| Formula | Case | Theory | Remark | Oxygen-17 quadrupolar coupling C_Q [MHz] | Quadrupolar asymmetry parameter η_Q |
|---|---|---|---|---|---|
| amorphous InGaZnO4 | O atom (bonded to 1 In and 2 Zn; 3.90 Å from the defect) at interstitial H (charge +1; as a hydroxyl; nearest metals Zn at 2.3 Å, Zn at 2.6 Å, Zn at 2.6 Å, Zn at 2.7 Å and Ga at 2.8 Å) | DFT-r2SCAN | such values missed their lab check; a learned potential made the glass; the sign means little, as η is near 1 | 4.67 | 0.94 |